Relaxed structures from a DFT study of the Mo vacancy on Mo/Si-terminated C11b MoSi2(110)

They can include metastable forms and reference structures, such as a clean host or a free molecule. Learned potentials proposed many of the starting structures, and made any amorphous part.

A slab (Mo39Si80), relaxed in r2SCAN with the first 48 atoms held:
119
Lattice="2.2267 11.7548 0 -11.304 3.9183 0 0 0 24" pbc="T T F"
Mo 0 0 6.5
Si -2.249 1.314 6.5
Si -4.538 2.604 6.5
Si -0.02 2.604 6.5
Mo -6.787 3.918 6.5
Mo -2.269 3.918 6.5
Si -9.036 5.232 6.5
Si -4.518 5.232 6.5
Si -0.001 5.232 6.5
Si -6.807 6.523 6.5
Si -2.29 6.523 6.5
Mo -9.056 7.837 6.5
Mo -4.539 7.837 6.5
Mo -0.021 7.837 6.5
Si -6.788 9.15 6.5
Si -2.27 9.15 6.5
Si -9.076 10.441 6.5
Si -4.559 10.441 6.5
Si -0.042 10.441 6.5
Mo -6.808 11.755 6.5
Mo -2.291 11.755 6.5
Si -9.057 13.069 6.5
Si -4.54 13.069 6.5
Si -6.828 14.359 6.5
Mo -5.652 1.959 8.764
Mo -1.135 1.959 8.764
Si -7.901 3.273 8.764
Si -3.384 3.273 8.764
Si -10.19 4.564 8.764
Si -5.672 4.564 8.764
Si -1.155 4.564 8.764
Mo -7.921 5.877 8.764
Mo -3.404 5.877 8.764
Mo 1.113 5.877 8.764
Si -10.17 7.191 8.764
Si -5.653 7.191 8.764
Si -1.136 7.191 8.764
Si -7.942 8.482 8.764
Si -3.424 8.482 8.764
Si 1.093 8.482 8.764
Mo -5.673 9.796 8.764
Mo -1.156 9.796 8.764
Si -7.922 11.11 8.764
Si -3.405 11.109 8.764
Si 1.112 11.11 8.764
Si -5.694 12.4 8.764
Si -1.176 12.4 8.764
Mo -7.943 13.714 8.764
Mo -0.005 0.002 11.015
Si -2.253 1.311 11.034
Si -4.535 2.607 11.031
Si -0.01 2.61 11.048
Mo -6.79 3.924 11.02
Mo -2.27 3.913 11.015
Si -9.048 5.237 11.023
Si -4.525 5.231 11.025
Si -0.003 5.219 11.023
Si -6.805 6.536 11.023
Si -2.283 6.524 11.025
Mo -9.056 7.836 11.005
Mo -4.538 7.842 11.015
Mo -0.018 7.83 11.02
Si -6.798 9.144 11.049
Si -2.273 9.148 11.031
Si -9.064 10.436 11.023
Si -4.555 10.443 11.034
Si -0.038 10.443 11.031
Mo -6.803 11.753 11.015
Mo -2.291 11.755 11.021
Si -9.061 13.063 11.025
Si -4.543 13.067 11.031
Si -6.824 14.364 11.025
Mo -3.404 5.877 13.25
Mo -7.942 13.714 13.25
Mo -1.118 1.968 13.293
Si -7.897 3.274 13.308
Si -3.386 3.276 13.31
Si -10.193 4.553 13.29
Si -5.675 4.56 13.308
Si -1.165 4.565 13.29
Mo -7.925 5.883 13.255
Si -5.643 7.189 13.29
Si -1.132 7.194 13.308
Si -3.421 8.478 13.31
Si 1.089 8.481 13.308
Mo -10.187 9.789 13.255
Mo -5.689 9.786 13.293
Mo -1.157 9.798 13.268
Si -7.919 11.119 13.29
Si -3.402 11.111 13.324
Si 1.114 11.105 13.31
Si -5.695 12.404 13.31
Si -1.179 12.399 13.324
Mo -3.424 13.712 13.268
Si -10.143 7.207 13.356
Si -7.969 8.466 13.358
Mo -2.288 3.927 15.447
Mo -4.52 7.827 15.447
Mo -6.807 11.775 15.447
Mo -9.078 15.652 15.447
Mo -6.81 3.957 15.454
Si -9.048 5.199 15.489
Si -4.505 5.248 15.541
Si -0.036 5.238 15.489
Si -6.771 6.516 15.489
Si -2.303 6.506 15.541
Mo 0.002 7.797 15.454
Si -9.064 10.475 15.489
Mo -2.291 11.755 15.469
Si -9.036 13.072 15.54
Si -6.849 14.356 15.54
Si -2.214 1.334 15.588
Si -4.57 2.599 15.555
Si -0.039 2.593 15.57
Si -6.769 9.161 15.57
Si -2.238 9.155 15.555
Si -4.594 10.42 15.588
Si -0.062 10.415 15.555
Si -4.519 13.094 15.555

A slab (Mo39Si80), relaxed in r2SCAN with the first 48 atoms held:
119
Lattice="2.2267 11.7548 0 -11.304 3.9183 0 0 0 24" pbc="T T F"
Mo 0 0 6.5
Si -2.249 1.314 6.5
Si -4.538 2.604 6.5
Si -0.02 2.604 6.5
Mo -6.787 3.918 6.5
Mo -2.269 3.918 6.5
Si -9.036 5.232 6.5
Si -4.518 5.232 6.5
Si -0.001 5.232 6.5
Si -6.807 6.523 6.5
Si -2.29 6.523 6.5
Mo -9.056 7.837 6.5
Mo -4.539 7.837 6.5
Mo -0.021 7.837 6.5
Si -6.788 9.15 6.5
Si -2.27 9.15 6.5
Si -9.076 10.441 6.5
Si -4.559 10.441 6.5
Si -0.042 10.441 6.5
Mo -6.808 11.755 6.5
Mo -2.291 11.755 6.5
Si -9.057 13.069 6.5
Si -4.54 13.069 6.5
Si -6.828 14.359 6.5
Mo -5.652 1.959 8.764
Mo -1.135 1.959 8.764
Si -7.901 3.273 8.764
Si -3.384 3.273 8.764
Si -10.19 4.564 8.764
Si -5.672 4.564 8.764
Si -1.155 4.564 8.764
Mo -7.921 5.877 8.764
Mo -3.404 5.877 8.764
Mo 1.113 5.877 8.764
Si -10.17 7.191 8.764
Si -5.653 7.191 8.764
Si -1.136 7.191 8.764
Si -7.942 8.482 8.764
Si -3.424 8.482 8.764
Si 1.093 8.482 8.764
Mo -5.673 9.796 8.764
Mo -1.156 9.796 8.764
Si -7.922 11.11 8.764
Si -3.405 11.109 8.764
Si 1.112 11.11 8.764
Si -5.694 12.4 8.764
Si -1.176 12.4 8.764
Mo -7.943 13.714 8.764
Si -2.254 1.31 11.037
Si -4.53 2.607 11.033
Si -0.028 2.604 11.017
Mo -11.301 3.919 11.016
Mo -6.79 3.925 11.022
Mo -2.262 3.921 11.028
Si -9.042 5.227 11.028
Si -4.521 5.228 11.027
Si -0.013 5.235 11.039
Si -6.8 6.522 11.025
Si -2.281 6.527 11.043
Mo -9.055 7.827 11.013
Mo -4.543 7.837 11.01
Mo -0.025 7.837 11.024
Si -2.274 9.147 11.032
Si -6.783 9.158 10.999
Si -4.546 10.448 11.028
Si -0.039 10.446 11.035
Mo -6.807 11.754 11.009
Mo -2.289 11.757 11.008
Si -9.064 13.062 11.028
Si -4.543 13.064 11.028
Si -6.822 14.361 11.026
Si -9.081 10.445 11.056
Si -10.217 7.202 13.222
Si -7.907 8.509 13.19
Mo -1.114 1.956 13.279
Si -7.892 3.26 13.303
Si -3.37 3.282 13.314
Si -10.18 4.562 13.304
Si -5.667 4.551 13.307
Mo -7.935 5.9 13.301
Mo -3.425 5.887 13.253
Si -5.656 7.183 13.292
Si -3.428 8.475 13.305
Si 1.076 8.488 13.322
Mo -10.154 9.802 13.255
Mo -5.676 9.791 13.252
Mo -1.166 9.807 13.262
Si -7.943 11.114 13.316
Si -3.405 11.109 13.309
Si 1.119 11.113 13.312
Si -5.699 12.391 13.298
Si -1.172 12.401 13.313
Mo -7.938 13.717 13.252
Mo -3.421 13.699 13.258
Si -1.146 4.594 13.4
Si -1.134 7.175 13.352
Si -9.06 7.887 15.283
Mo -6.758 3.873 15.445
Mo -4.597 7.824 15.443
Mo -6.855 11.719 15.44
Si -4.497 2.586 15.516
Mo -11.256 3.934 15.454
Mo -2.296 3.923 15.48
Mo -0.074 7.889 15.479
Si -2.321 9.147 15.53
Si -6.741 9.188 15.533
Si -0.044 10.423 15.524
Mo -2.283 11.749 15.45
Si -4.525 13.041 15.543
Si -9.062 13.109 15.533
Si -2.236 1.297 15.558
Si -8.963 5.048 15.565
Si -4.482 5.235 15.554
Si -6.706 6.372 15.564
Si -2.315 6.527 15.581
Si -4.575 10.435 15.561
Si -9.188 10.596 15.616
Si -6.816 14.282 15.554
Si -0.141 2.618 15.656

A slab (Mo39Si80), relaxed in r2SCAN with the first 48 atoms held:
119
Lattice="2.2267 11.7548 0 -11.304 3.9183 0 0 0 24" pbc="T T F"
Mo 0 0 6.5
Si -2.249 1.314 6.5
Si -4.538 2.604 6.5
Si -0.02 2.604 6.5
Mo -6.787 3.918 6.5
Mo -2.269 3.918 6.5
Si -9.036 5.232 6.5
Si -4.518 5.232 6.5
Si -0.001 5.232 6.5
Si -6.807 6.523 6.5
Si -2.29 6.523 6.5
Mo -9.056 7.837 6.5
Mo -4.539 7.837 6.5
Mo -0.021 7.837 6.5
Si -6.788 9.15 6.5
Si -2.27 9.15 6.5
Si -9.076 10.441 6.5
Si -4.559 10.441 6.5
Si -0.042 10.441 6.5
Mo -6.808 11.755 6.5
Mo -2.291 11.755 6.5
Si -9.057 13.069 6.5
Si -4.54 13.069 6.5
Si -6.828 14.359 6.5
Mo -5.652 1.959 8.764
Mo -1.135 1.959 8.764
Si -7.901 3.273 8.764
Si -3.384 3.273 8.764
Si -10.19 4.564 8.764
Si -5.672 4.564 8.764
Si -1.155 4.564 8.764
Mo -7.921 5.877 8.764
Mo -3.404 5.877 8.764
Mo 1.113 5.877 8.764
Si -10.17 7.191 8.764
Si -5.653 7.191 8.764
Si -1.136 7.191 8.764
Si -7.942 8.482 8.764
Si -3.424 8.482 8.764
Si 1.093 8.482 8.764
Mo -5.673 9.796 8.764
Mo -1.156 9.796 8.764
Si -7.922 11.11 8.764
Si -3.405 11.109 8.764
Si 1.112 11.11 8.764
Si -5.694 12.4 8.764
Si -1.176 12.4 8.764
Mo -7.943 13.714 8.764
Si -2.259 1.308 11.03
Si -4.532 2.608 11.031
Si -0.028 2.6 11.006
Mo -11.302 3.921 11.011
Mo -6.791 3.927 11.024
Mo -2.265 3.919 11.011
Si -9.038 5.227 11.029
Si -4.526 5.234 11.031
Si -0.006 5.233 11.029
Si -6.791 6.526 11.043
Si -2.286 6.528 11.027
Mo -9.051 7.84 11.021
Mo -4.538 7.828 11.015
Mo -0.016 7.828 11.024
Si -2.279 9.15 11.035
Si -6.774 9.158 11.005
Si -0.036 10.444 11.031
Si -9.066 10.453 11.043
Mo -6.815 11.759 11.015
Mo -2.287 11.757 11.008
Si -9.059 13.061 11.031
Si -4.544 13.061 11.035
Si -6.822 14.36 11.027
Si -4.556 10.443 11.061
Si -10.2 7.174 13.207
Si -7.898 8.507 13.196
Mo -5.648 9.81 13.236
Mo -5.637 1.958 13.259
Mo -1.121 1.967 13.264
Si -7.893 3.26 13.304
Si -3.383 3.278 13.306
Si -10.185 4.55 13.298
Si -5.67 4.568 13.31
Si -1.164 4.575 13.299
Mo -7.943 5.894 13.294
Mo -3.408 5.877 13.252
Si -1.143 7.205 13.304
Si -3.434 8.481 13.32
Si 1.098 8.481 13.31
Mo -10.187 9.769 13.294
Mo -1.15 9.81 13.259
Si -3.407 11.108 13.323
Si 1.117 11.107 13.306
Si -5.699 12.391 13.32
Si -1.174 12.401 13.309
Mo -7.946 13.71 13.252
Si -5.675 7.217 13.383
Si -7.911 11.077 13.383
Si -9.098 7.812 15.327
Mo -11.274 3.937 15.444
Mo -6.779 3.898 15.442
Mo -2.238 3.935 15.444
Mo -0.035 7.854 15.443
Si -0.061 2.581 15.534
Si -4.51 5.195 15.545
Si -2.366 6.554 15.529
Mo -4.537 7.803 15.492
Si -2.289 9.183 15.526
Si -4.62 10.405 15.546
Mo -6.836 11.773 15.492
Mo -2.294 11.753 15.45
Si -4.521 13.036 15.526
Si -9.085 13.094 15.545
Si -6.839 14.276 15.53
Si -2.241 1.318 15.564
Si -4.543 2.588 15.55
Si -8.978 5.001 15.572
Si -0.171 5.396 15.573
Si -0.059 10.444 15.55
Si -6.783 6.506 15.693
Si -9.078 10.47 15.692

A slab (Mo39Si80), relaxed in r2SCAN with the first 48 atoms held:
119
Lattice="2.2267 11.7548 0 -11.304 3.9183 0 0 0 24" pbc="T T F"
Mo 0 0 6.5
Si -2.249 1.314 6.5
Si -4.538 2.604 6.5
Si -0.02 2.604 6.5
Mo -6.787 3.918 6.5
Mo -2.269 3.918 6.5
Si -9.036 5.232 6.5
Si -4.518 5.232 6.5
Si -0.001 5.232 6.5
Si -6.807 6.523 6.5
Si -2.29 6.523 6.5
Mo -9.056 7.837 6.5
Mo -4.539 7.837 6.5
Mo -0.021 7.837 6.5
Si -6.788 9.15 6.5
Si -2.27 9.15 6.5
Si -9.076 10.441 6.5
Si -4.559 10.441 6.5
Si -0.042 10.441 6.5
Mo -6.808 11.755 6.5
Mo -2.291 11.755 6.5
Si -9.057 13.069 6.5
Si -4.54 13.069 6.5
Si -6.828 14.359 6.5
Mo -5.652 1.959 8.764
Mo -1.135 1.959 8.764
Si -7.901 3.273 8.764
Si -3.384 3.273 8.764
Si -10.19 4.564 8.764
Si -5.672 4.564 8.764
Si -1.155 4.564 8.764
Mo -7.921 5.877 8.764
Mo -3.404 5.877 8.764
Mo 1.113 5.877 8.764
Si -10.17 7.191 8.764
Si -5.653 7.191 8.764
Si -1.136 7.191 8.764
Si -7.942 8.482 8.764
Si -3.424 8.482 8.764
Si 1.093 8.482 8.764
Mo -5.673 9.796 8.764
Mo -1.156 9.796 8.764
Si -7.922 11.11 8.764
Si -3.405 11.109 8.764
Si 1.112 11.11 8.764
Si -5.694 12.4 8.764
Si -1.176 12.4 8.764
Mo -7.943 13.714 8.764
Si -2.255 1.309 11.033
Si -4.535 2.61 11.027
Mo -6.785 3.912 11.001
Mo -2.26 3.917 11.018
Si -9.055 5.227 11.003
Si -4.521 5.228 11.014
Si -6.795 6.53 10.993
Si -2.276 6.524 11.02
Mo -9.052 7.848 11.019
Mo -4.53 7.836 10.998
Mo -0.014 7.825 11.034
Si -6.795 9.148 11.043
Si -2.276 9.154 11.03
Si -0.043 10.444 11.031
Si -4.56 10.453 11.026
Mo 2.221 11.75 11.012
Mo -6.814 11.752 11.022
Mo -2.294 11.767 11.012
Si -9.062 13.053 11.029
Si -4.553 13.063 11.039
Si -6.824 14.357 11.023
Si -0.007 2.611 11.051
Si 0.017 5.229 11.06
Si -9.054 10.439 11.089
Mo -7.929 5.844 13.168
Mo -3.393 5.862 13.232
Mo -5.629 9.781 13.237
Mo -7.957 13.725 13.246
Mo -5.675 1.973 13.281
Mo -1.138 1.96 13.279
Si -7.904 3.297 13.294
Si -3.384 3.269 13.302
Si -10.188 4.565 13.281
Si -5.669 4.577 13.279
Si -1.149 4.561 13.298
Si -5.66 7.146 13.268
Si -1.148 7.202 13.308
Si -7.914 8.406 13.312
Si -3.432 8.471 13.293
Si 1.087 8.489 13.304
Mo -1.177 9.816 13.262
Si -3.434 11.108 13.307
Si 1.101 11.113 13.311
Si -5.711 12.414 13.315
Si -1.205 12.403 13.32
Si -10.154 7.188 13.362
Mo -10.167 9.794 13.376
Si -7.892 11.155 13.481
Mo -6.763 4.063 15.429
Si -7.224 7.034 15.391
Mo -4.607 7.739 15.445
Mo -9.036 15.655 15.448
Si -0.04 2.551 15.539
Mo -2.255 3.905 15.454
Si -4.463 5.185 15.509
Si -9.005 5.327 15.471
Si -2.367 6.534 15.537
Mo -0.11 7.928 15.45
Si -2.369 9.174 15.52
Mo -7.282 9.553 15.459
Mo -2.391 11.768 15.461
Si -9.163 13.172 15.496
Si -6.796 14.308 15.467
Si -2.232 1.304 15.558
Si -4.575 2.626 15.552
Si -0.158 5.344 15.551
Si -4.671 10.331 15.587
Si -0.129 10.486 15.555
Si -4.543 13.242 15.587
Si -9.402 10.545 15.945
Si -5.83 8.918 17.271

A slab (Mo39Si80), relaxed in r2SCAN with the first 48 atoms held:
119
Lattice="2.2267 11.7548 0 -11.304 3.9183 0 0 0 24" pbc="T T F"
Mo 0 0 6.5
Si -2.249 1.314 6.5
Si -4.538 2.604 6.5
Si -0.02 2.604 6.5
Mo -6.787 3.918 6.5
Mo -2.269 3.918 6.5
Si -9.036 5.232 6.5
Si -4.518 5.232 6.5
Si -0.001 5.232 6.5
Si -6.807 6.523 6.5
Si -2.29 6.523 6.5
Mo -9.056 7.837 6.5
Mo -4.539 7.837 6.5
Mo -0.021 7.837 6.5
Si -6.788 9.15 6.5
Si -2.27 9.15 6.5
Si -9.076 10.441 6.5
Si -4.559 10.441 6.5
Si -0.042 10.441 6.5
Mo -6.808 11.755 6.5
Mo -2.291 11.755 6.5
Si -9.057 13.069 6.5
Si -4.54 13.069 6.5
Si -6.828 14.359 6.5
Mo -5.652 1.959 8.764
Mo -1.135 1.959 8.764
Si -7.901 3.273 8.764
Si -3.384 3.273 8.764
Si -10.19 4.564 8.764
Si -5.672 4.564 8.764
Si -1.155 4.564 8.764
Mo -7.921 5.877 8.764
Mo -3.404 5.877 8.764
Mo 1.113 5.877 8.764
Si -10.17 7.191 8.764
Si -5.653 7.191 8.764
Si -1.136 7.191 8.764
Si -7.942 8.482 8.764
Si -3.424 8.482 8.764
Si 1.093 8.482 8.764
Mo -5.673 9.796 8.764
Mo -1.156 9.796 8.764
Si -7.922 11.11 8.764
Si -3.405 11.109 8.764
Si 1.112 11.11 8.764
Si -5.694 12.4 8.764
Si -1.176 12.4 8.764
Mo -7.943 13.714 8.764
Si -2.247 1.317 11.027
Si -4.535 2.608 11.033
Mo -11.299 3.916 11.019
Mo -6.788 3.92 11.025
Mo -2.272 3.919 11.02
Si -9.043 5.236 11.025
Si -4.529 5.235 11.034
Si -0.001 5.225 11.042
Si -6.807 6.535 11.032
Si -2.286 6.523 11.029
Mo -9.056 7.84 11.018
Mo -4.54 7.836 11.012
Mo -0.015 7.828 11.021
Si -6.805 9.146 11.044
Si -2.269 9.145 11.021
Si -9.062 10.43 11.042
Si -4.554 10.441 11.001
Si -0.035 10.444 11.022
Mo -6.81 11.749 11.011
Mo -2.285 11.763 11.007
Si -9.064 13.055 11.018
Si -4.546 13.061 11.035
Si -6.819 14.357 11.019
Si -0.007 2.618 11.055
Mo -5.622 9.778 13.23
Mo -1.147 9.804 13.242
Mo -7.948 13.71 13.24
Mo -1.125 1.98 13.29
Si -7.91 3.247 13.293
Si -3.394 3.28 13.31
Si -5.681 4.55 13.32
Si -10.197 4.566 13.287
Si -1.171 4.575 13.298
Mo -7.935 5.875 13.27
Mo -3.421 5.883 13.267
Mo 1.107 5.877 13.289
Si -5.678 7.189 13.333
Si -1.152 7.204 13.311
Si -3.414 8.483 13.287
Si 1.094 8.489 13.309
Si -7.955 11.131 13.323
Si -3.372 11.097 13.268
Si 1.118 11.111 13.297
Si -5.719 12.36 13.303
Si -1.158 12.406 13.289
Mo -3.445 13.68 13.287
Si -10.13 7.221 13.375
Si -7.939 8.478 13.405
Mo -6.826 3.863 15.448
Mo -2.306 3.957 15.45
Mo -0.058 7.871 15.441
Mo -2.236 11.751 15.432
Mo -9.063 15.648 15.438
Si -9.036 5.098 15.489
Si -0.071 5.27 15.511
Mo -4.606 7.895 15.459
Si -2.256 9.159 15.535
Mo -6.843 10.357 15.47
Si -0.032 10.436 15.525
Si -4.379 10.455 15.532
Si -6.88 14.294 15.496
Si -2.199 1.346 15.584
Si -4.532 2.613 15.571
Si -0.076 2.598 15.582
Si -4.531 5.275 15.568
Si -6.851 6.341 15.592
Si -2.365 6.567 15.553
Si -9.04 13.064 15.551
Si -9.287 10.434 15.726
Si -4.376 13.085 15.654
Si -6.817 8.305 16.706

A slab (Mo39Si80), relaxed in r2SCAN with the first 48 atoms held:
119
Lattice="2.2267 11.7548 0 -11.304 3.9183 0 0 0 24" pbc="T T F"
Mo 0 0 6.5
Si -2.249 1.314 6.5
Si -4.538 2.604 6.5
Si -0.02 2.604 6.5
Mo -6.787 3.918 6.5
Mo -2.269 3.918 6.5
Si -9.036 5.232 6.5
Si -4.518 5.232 6.5
Si -0.001 5.232 6.5
Si -6.807 6.523 6.5
Si -2.29 6.523 6.5
Mo -9.056 7.837 6.5
Mo -4.539 7.837 6.5
Mo -0.021 7.837 6.5
Si -6.788 9.15 6.5
Si -2.27 9.15 6.5
Si -9.076 10.441 6.5
Si -4.559 10.441 6.5
Si -0.042 10.441 6.5
Mo -6.808 11.755 6.5
Mo -2.291 11.755 6.5
Si -9.057 13.069 6.5
Si -4.54 13.069 6.5
Si -6.828 14.359 6.5
Mo -5.652 1.959 8.764
Mo -1.135 1.959 8.764
Si -7.901 3.273 8.764
Si -3.384 3.273 8.764
Si -10.19 4.564 8.764
Si -5.672 4.564 8.764
Si -1.155 4.564 8.764
Mo -7.921 5.877 8.764
Mo -3.404 5.877 8.764
Mo 1.113 5.877 8.764
Si -10.17 7.191 8.764
Si -5.653 7.191 8.764
Si -1.136 7.191 8.764
Si -7.942 8.482 8.764
Si -3.424 8.482 8.764
Si 1.093 8.482 8.764
Mo -5.673 9.796 8.764
Mo -1.156 9.796 8.764
Si -7.922 11.11 8.764
Si -3.405 11.109 8.764
Si 1.112 11.11 8.764
Si -5.694 12.4 8.764
Si -1.176 12.4 8.764
Mo -7.943 13.714 8.764
Si -2.257 1.316 11.03
Si -4.535 2.611 11.027
Mo -6.79 3.916 11.017
Mo -2.269 3.926 11.02
Si -9.049 5.23 11.019
Si -4.526 5.236 11.031
Si -6.8 6.525 11.015
Si -2.284 6.53 11.027
Mo -9.058 7.837 11.02
Mo -4.529 7.834 10.991
Mo -0.012 7.825 11.031
Si -6.799 9.149 11.025
Si -2.274 9.153 11.025
Si -0.038 10.445 11.021
Si -4.551 10.457 11.007
Mo -6.813 11.757 11.01
Mo -2.288 11.768 11.003
Mo 2.225 11.751 11.017
Si -9.058 13.048 11.028
Si -4.546 13.06 11.032
Si -6.826 14.354 11.019
Si -0.01 2.617 11.054
Si 0.012 5.231 11.063
Si -9.055 10.437 11.087
Mo -7.932 5.852 13.243
Mo -5.632 9.767 13.161
Mo -1.159 9.818 13.24
Mo -1.152 1.985 13.274
Si -7.92 3.269 13.286
Si -3.399 3.289 13.31
Si -10.216 4.567 13.274
Si -5.682 4.56 13.308
Si -1.168 4.577 13.301
Mo -3.413 5.888 13.263
Si -5.664 7.195 13.318
Si -1.146 7.208 13.313
Si -7.886 8.413 13.253
Si -3.429 8.51 13.286
Si 1.093 8.483 13.296
Si -3.42 11.094 13.306
Si 1.089 11.12 13.294
Si -5.711 12.4 13.288
Si -1.199 12.407 13.311
Mo -7.955 13.711 13.263
Mo -3.449 13.716 13.279
Si -10.157 7.206 13.388
Mo -10.18 9.797 13.366
Si -7.898 11.119 13.522
Mo -0.027 0.018 15.433
Mo -6.85 3.938 15.445
Mo -7.419 9.373 15.449
Si -5.442 10.858 15.411
Mo -2.343 11.764 15.449
Mo -2.311 3.965 15.464
Si -9.078 5.191 15.459
Si -4.563 5.311 15.532
Si -0.179 5.369 15.53
Si -2.382 6.594 15.55
Mo -4.586 7.882 15.46
Mo -0.076 7.934 15.453
Si -2.32 9.181 15.508
Si -0.12 10.482 15.549
Si -4.524 13.093 15.546
Si -9.167 13.213 15.493
Si -6.913 14.419 15.491
Si -2.288 1.337 15.552
Si -4.592 2.633 15.553
Si -0.112 2.585 15.55
Si -6.86 6.517 15.563
Si -9.393 10.555 15.948
Si -6.344 8.166 17.241

A slab (Mo39Si80), relaxed in r2SCAN with the first 48 atoms held:
119
Lattice="2.2267 11.7548 0 -11.304 3.9183 0 0 0 24" pbc="T T F"
Mo 0 0 6.5
Si -2.249 1.314 6.5
Si -4.538 2.604 6.5
Si -0.02 2.604 6.5
Mo -6.787 3.918 6.5
Mo -2.269 3.918 6.5
Si -9.036 5.232 6.5
Si -4.518 5.232 6.5
Si -0.001 5.232 6.5
Si -6.807 6.523 6.5
Si -2.29 6.523 6.5
Mo -9.056 7.837 6.5
Mo -4.539 7.837 6.5
Mo -0.021 7.837 6.5
Si -6.788 9.15 6.5
Si -2.27 9.15 6.5
Si -9.076 10.441 6.5
Si -4.559 10.441 6.5
Si -0.042 10.441 6.5
Mo -6.808 11.755 6.5
Mo -2.291 11.755 6.5
Si -9.057 13.069 6.5
Si -4.54 13.069 6.5
Si -6.828 14.359 6.5
Mo -5.652 1.959 8.764
Mo -1.135 1.959 8.764
Si -7.901 3.273 8.764
Si -3.384 3.273 8.764
Si -10.19 4.564 8.764
Si -5.672 4.564 8.764
Si -1.155 4.564 8.764
Mo -7.921 5.877 8.764
Mo -3.404 5.877 8.764
Mo 1.113 5.877 8.764
Si -10.17 7.191 8.764
Si -5.653 7.191 8.764
Si -1.136 7.191 8.764
Si -7.942 8.482 8.764
Si -3.424 8.482 8.764
Si 1.093 8.482 8.764
Mo -5.673 9.796 8.764
Mo -1.156 9.796 8.764
Si -7.922 11.11 8.764
Si -3.405 11.109 8.764
Si 1.112 11.11 8.764
Si -5.694 12.4 8.764
Si -1.176 12.4 8.764
Mo -7.943 13.714 8.764
Mo 0.001 0.019 11.049
Si -4.523 2.603 11.048
Mo -6.792 3.912 11.02
Mo -2.254 3.917 11.026
Si -9.04 5.227 11.046
Si -4.531 5.214 11.009
Si -0.018 5.236 11.029
Si -6.805 6.516 11.031
Si -2.283 6.529 10.998
Mo -9.064 7.824 11.034
Mo -4.548 7.831 11.007
Mo -0.023 7.848 10.997
Si -6.785 9.148 11.009
Si -2.277 9.149 11.02
Si -4.55 10.44 11.026
Si -9.068 10.452 11.01
Si -0.031 10.453 11.03
Mo -6.801 11.749 11.003
Mo -2.285 11.757 11.013
Si -9.059 13.068 11.033
Si -4.545 13.057 11.031
Si -6.826 14.355 11.033
Si -2.243 1.325 11.066
Si -0.021 2.615 11.057
Mo -3.44 5.881 13.186
Mo 1.118 5.938 13.192
Si -7.911 8.497 13.219
Mo -1.161 9.806 13.242
Si -7.9 3.239 13.308
Si -5.661 4.54 13.288
Si -1.233 4.628 13.324
Mo -7.909 5.87 13.313
Si -10.146 7.19 13.333
Si -5.649 7.168 13.315
Si -1.188 7.221 13.264
Si -3.431 8.467 13.295
Si 1.074 8.48 13.313
Mo -5.675 9.772 13.259
Si -7.956 11.094 13.295
Si -3.407 11.088 13.298
Si 1.126 11.1 13.334
Si -5.714 12.366 13.312
Si -1.164 12.387 13.298
Mo -7.944 13.692 13.266
Mo -3.416 13.681 13.274
Mo -1.114 1.984 13.371
Si -3.38 3.268 13.362
Si -10.169 4.555 13.355
Mo 0.255 4.656 15.346
Mo -6.744 3.814 15.432
Si -2.016 5.926 15.421
Si -8.729 7.555 15.421
Mo -4.508 7.78 15.443
Mo -0.143 7.767 15.419
Mo -6.881 11.636 15.443
Mo -2.288 11.717 15.441
Si -4.549 2.538 15.542
Si -4.322 5.103 15.496
Si -2.308 9.148 15.517
Si -0.062 10.325 15.538
Mo -9.006 15.603 15.489
Si -2.275 1.123 15.552
Si -8.907 5.032 15.63
Si -6.676 9.081 15.552
Si -4.559 10.397 15.551
Si -9.258 10.473 15.611
Si -9.095 13.011 15.554
Si -4.534 12.994 15.553
Si -6.821 14.222 15.561
Si -6.592 6.273 15.656
Si -0.299 2.345 15.978
